DFT results

Mo-Al compound MoAl (P4/nmm, tetragonal) | DFT (r2SCAN) | E<sub>form</sub> -0.25 eV atom⁻¹